Simulation summary

HSE06 run on m-hafnia, C in an interstitial position, net spin 0 μB at charge +4 and 1 μB at charge +3, in a metastable form at charge +3 (remark: one charge is never the lowest (negative U); the host also self-traps holes; such values missed their lab check) finished: spectral width of the emission at T = 0 K (h⁺ capture, initial q = +3) = 0.54 eV
HISS run on β-Si3N4 (P63/m), P on Si's site next to interstitial H, net spin 1 μB at charge -1 and 0 μB at charge -2 (remark: it has rearranged away from the named sites; one charge is never the lowest (negative U); such values missed their lab check) finished: spectral width of the emission at T = 0 K (h⁺ capture, initial q = -2) = 0.67 eV